AuCo$_2$Ti$_2$ (No. 127) | r2SCAN meta-GGA (remark: metallic, and in good metals electrons carry most of the heat) | Pugh's ratio B/G 2.14 | longitudinal speed of sound 5.16 km/s | shear wave velocity 2.77 km/s | average elastic wave velocity v$_m$ 3.10 km/s | T$_D$ 385 K | lower limit of lattice thermal conductivity 1.0 W/m-K
FO$_4$Rb$_3$ (No. 71) | r2SCAN meta-GGA | Pugh's ratio B/G 2.29 | longitudinal speed of sound 3.34 km/s | shear wave velocity 1.76 km/s | average elastic wave velocity v$_m$ 1.96 km/s | T$_D$ 213 K | lower limit of lattice thermal conductivity 0.51 W/m-K
AsLaNRh (No. 129) | r2SCAN meta-GGA (remark: metallic, and in good metals electrons carry most of the heat) | Pugh's ratio B/G 2.08 | longitudinal speed of sound 5.44 km/s | shear wave velocity 2.95 km/s | average elastic wave velocity v$_m$ 3.29 km/s | T$_D$ 380 K | lower limit of lattice thermal conductivity 0.95 W/m-K
Mo$_6$Ta$_5$Zr (No. 71) | r2SCAN meta-GGA (remark: metallic, and in good metals electrons carry most of the heat) | Pugh's ratio B/G 3.55 | longitudinal speed of sound 4.87 km/s | shear wave velocity 2.20 km/s | average elastic wave velocity v$_m$ 2.48 km/s | T$_D$ 288 K | lower limit of lattice thermal conductivity 0.78 W/m-K
LaRu$_3$Ta$_2$ (No. 123) | r2SCAN meta-GGA (remark: metallic, and in good metals electrons carry most of the heat) | Pugh's ratio B/G 2.32 | longitudinal speed of sound 4.70 km/s | shear wave velocity 2.46 km/s | average elastic wave velocity v$_m$ 2.75 km/s | T$_D$ 313 K | lower limit of lattice thermal conductivity 0.78 W/m-K
Sc$_3$Y$_2$ (No. 139) | r2SCAN meta-GGA (remark: metallic, and in good metals electrons carry most of the heat) | Pugh's ratio B/G 1.62 | longitudinal speed of sound 4.83 km/s | shear wave velocity 2.81 km/s | average elastic wave velocity v$_m$ 3.12 km/s | T$_D$ 303 K | lower limit of lattice thermal conductivity 0.62 W/m-K
FeRh6Al (C2/m) | r2SCAN meta-GGA (remark: metallic, and in good metals electrons carry most of the heat) | Pugh's ratio B/G 2.18 | longitudinal speed of sound 6.04 km/s | shear wave velocity 3.22 km/s | average elastic wave velocity v$_m$ 3.60 km/s | T$_D$ 449 K | lower limit of lattice thermal conductivity 1.2 W/m-K
Ga$_2$GeRh (No. 63) | r2SCAN meta-GGA (remark: metallic, and in good metals electrons carry most of the heat) | Pugh's ratio B/G 3.04 | longitudinal speed of sound 4.48 km/s | shear wave velocity 2.14 km/s | average elastic wave velocity v$_m$ 2.41 km/s | T$_D$ 284 K | lower limit of lattice thermal conductivity 0.77 W/m-K
Y2Ni3AuSi4 (P-4m2) | r2SCAN meta-GGA (remark: metallic, and in good metals electrons carry most of the heat) | Pugh's ratio B/G 2.01 | longitudinal speed of sound 5.85 km/s | shear wave velocity 3.20 km/s | average elastic wave velocity v$_m$ 3.57 km/s | T$_D$ 427 K | lower limit of lattice thermal conductivity 1.1 W/m-K
HO$_3$PTl (No. 14) | r2SCAN meta-GGA | Pugh's ratio B/G 1.89 | longitudinal speed of sound 2.59 km/s | shear wave velocity 1.44 km/s | average elastic wave velocity v$_m$ 1.61 km/s | T$_D$ 193 K | lower limit of lattice thermal conductivity 0.50 W/m-K
N$_{12}$P$_6$TeZn$_4$ (No. 217) | r2SCAN meta-GGA | Pugh's ratio B/G 1.97 | longitudinal speed of sound 8.06 km/s | shear wave velocity 4.43 km/s | average elastic wave velocity v$_m$ 4.94 km/s | T$_D$ 635 K | lower limit of lattice thermal conductivity 1.8 W/m-K
P$_2$Rh$_2$Y (No. 129) | r2SCAN meta-GGA (remark: metallic, and in good metals electrons carry most of the heat) | Pugh's ratio B/G 2.85 | longitudinal speed of sound 5.88 km/s | shear wave velocity 2.87 km/s | average elastic wave velocity v$_m$ 3.23 km/s | T$_D$ 382 K | lower limit of lattice thermal conductivity 1.0 W/m-K
Ba$_4$S$_2$Sb (No. 63) | r2SCAN+rVV10 | Pugh's ratio B/G 1.91 | longitudinal speed of sound 3.53 km/s | shear wave velocity 1.96 km/s | average elastic wave velocity v$_m$ 2.18 km/s | T$_D$ 193 K | lower limit of lattice thermal conductivity 0.36 W/m-K
Ag$_7$Cu (No. 123) | r2SCAN meta-GGA (remark: metallic, and in good metals electrons carry most of the heat) | Pugh's ratio B/G 3.58 | longitudinal speed of sound 3.81 km/s | shear wave velocity 1.72 km/s | average elastic wave velocity v$_m$ 1.94 km/s | T$_D$ 226 K | lower limit of lattice thermal conductivity 0.62 W/m-K
Li2Al2Si3O10·2H2O (Fdd2) | r2SCAN meta-GGA | Pugh's ratio B/G 1.78 | longitudinal speed of sound 5.90 km/s | shear wave velocity 3.34 km/s | average elastic wave velocity v$_m$ 3.72 km/s | T$_D$ 491 K | lower limit of lattice thermal conductivity 1.4 W/m-K
Cu$_2$O$_{24}$P$_6$TeV$_3$ (No. 1) | r2SCAN+U | Pugh's ratio B/G 1.82 | longitudinal speed of sound 6.62 km/s | shear wave velocity 3.73 km/s | average elastic wave velocity v$_m$ 4.14 km/s | T$_D$ 538 K | lower limit of lattice thermal conductivity 1.5 W/m-K
TaNb3Mn8 (P1) | r2SCAN meta-GGA (remark: metallic, and in good metals electrons carry most of the heat) | Pugh's ratio B/G 0.99 | longitudinal speed of sound 5.14 km/s | shear wave velocity 3.37 km/s | average elastic wave velocity v$_m$ 3.70 km/s | T$_D$ 451 K | lower limit of lattice thermal conductivity 1.1 W/m-K
full-Heusler LuNi$_2$Sn | r2SCAN meta-GGA (remark: metallic, and in good metals electrons carry most of the heat) | Pugh's ratio B/G 2.87 | longitudinal speed of sound 4.25 km/s | shear wave velocity 2.08 km/s | average elastic wave velocity v$_m$ 2.33 km/s | T$_D$ 276 K | lower limit of lattice thermal conductivity 0.74 W/m-K
IrMo$_2$Ti$_3$ (No. 65) | r2SCAN meta-GGA (remark: metallic, and in good metals electrons carry most of the heat) | Pugh's ratio B/G 3.21 | longitudinal speed of sound 5.51 km/s | shear wave velocity 2.58 km/s | average elastic wave velocity v$_m$ 2.91 km/s | T$_D$ 349 K | lower limit of lattice thermal conductivity 0.96 W/m-K
Ca$_3$Al$_2$O$_6$ (tricalcium aluminate) (No. 139) | r2SCAN meta-GGA | Pugh's ratio B/G 1.89 | longitudinal speed of sound 8.47 km/s | shear wave velocity 4.72 km/s | average elastic wave velocity v$_m$ 5.25 km/s | T$_D$ 694 K | lower limit of lattice thermal conductivity 2.0 W/m-K
AgF$_2$O$_2$Sr$_2$ (No. 139) | r2SCAN meta-GGA (remark: metallic, and in good metals electrons carry most of the heat) | Pugh's ratio B/G 2.05 | longitudinal speed of sound 5.27 km/s | shear wave velocity 2.87 km/s | average elastic wave velocity v$_m$ 3.20 km/s | T$_D$ 382 K | lower limit of lattice thermal conductivity 0.99 W/m-K
Ba$_2$PSb$_2$Sn$_2$ (No. 12) | r2SCAN+rVV10 (remark: metallic, and in good metals electrons carry most of the heat) | Pugh's ratio B/G 2.31 | longitudinal speed of sound 3.20 km/s | shear wave velocity 1.67 km/s | average elastic wave velocity v$_m$ 1.87 km/s | T$_D$ 174 K | lower limit of lattice thermal conductivity 0.35 W/m-K
BF$_5$Zn (No. 15) | r2SCAN meta-GGA | Pugh's ratio B/G 1.68 | longitudinal speed of sound 4.15 km/s | shear wave velocity 2.39 km/s | average elastic wave velocity v$_m$ 2.65 km/s | T$_D$ 346 K | lower limit of lattice thermal conductivity 0.95 W/m-K
BaGaGeIr$_2$ (No. 107) | r2SCAN meta-GGA (remark: metallic, and in good metals electrons carry most of the heat) | Pugh's ratio B/G 1.40 | longitudinal speed of sound 3.75 km/s | shear wave velocity 2.26 km/s | average elastic wave velocity v$_m$ 2.50 km/s | T$_D$ 271 K | lower limit of lattice thermal conductivity 0.61 W/m-K
Ho2Al3Ge4 (Cmce) | r2SCAN meta-GGA (remark: metallic, and in good metals electrons carry most of the heat) | Pugh's ratio B/G 2.00 | longitudinal speed of sound 4.52 km/s | shear wave velocity 2.47 km/s | average elastic wave velocity v$_m$ 2.76 km/s | T$_D$ 308 K | lower limit of lattice thermal conductivity 0.74 W/m-K
AgCdCsTe$_2$ (No. 119) | r2SCAN+rVV10 | Pugh's ratio B/G 2.64 | longitudinal speed of sound 2.51 km/s | shear wave velocity 1.26 km/s | average elastic wave velocity v$_m$ 1.41 km/s | T$_D$ 131 K | lower limit of lattice thermal conductivity 0.27 W/m-K
ordered Ga$_{0.25}$Al$_{0.75}$P (No. 215) | r2SCAN meta-GGA | Pugh's ratio B/G 1.70 | longitudinal speed of sound 7.59 km/s | shear wave velocity 4.36 km/s | average elastic wave velocity v$_m$ 4.84 km/s | T$_D$ 527 K | lower limit of lattice thermal conductivity 1.2 W/m-K
Ba$_3$Ge$_4$O$_{14}$Sc$_2$ (No. 5) | r2SCAN meta-GGA | Pugh's ratio B/G 2.13 | longitudinal speed of sound 5.60 km/s | shear wave velocity 3.01 km/s | average elastic wave velocity v$_m$ 3.36 km/s | T$_D$ 407 K | lower limit of lattice thermal conductivity 1.1 W/m-K
ordered Cd$_{0.5}$Zn$_{0.5}$Se (No. 31) | r2SCAN+rVV10 | Pugh's ratio B/G 2.96 | longitudinal speed of sound 3.96 km/s | shear wave velocity 1.91 km/s | average elastic wave velocity v$_m$ 2.15 km/s | T$_D$ 218 K | lower limit of lattice thermal conductivity 0.50 W/m-K
Ag$_2$Au$_2$Ca$_7$ (No. 44) | r2SCAN meta-GGA (remark: metallic, and in good metals electrons carry most of the heat) | Pugh's ratio B/G 2.84 | longitudinal speed of sound 3.35 km/s | shear wave velocity 1.64 km/s | average elastic wave velocity v$_m$ 1.84 km/s | T$_D$ 177 K | lower limit of lattice thermal conductivity 0.39 W/m-K
SeSn$_3$Te$_2$ (No. 71) | r2SCAN+rVV10 | Pugh's ratio B/G 1.57 | longitudinal speed of sound 3.77 km/s | shear wave velocity 2.21 km/s | average elastic wave velocity v$_m$ 2.45 km/s | T$_D$ 235 K | lower limit of lattice thermal conductivity 0.47 W/m-K
Sb$_2$O$_5$ (antimony pentoxide) (No. 65) | r2SCAN meta-GGA | Pugh's ratio B/G 2.24 | longitudinal speed of sound 7.32 km/s | shear wave velocity 3.87 km/s | average elastic wave velocity v$_m$ 4.33 km/s | T$_D$ 541 K | lower limit of lattice thermal conductivity 1.5 W/m-K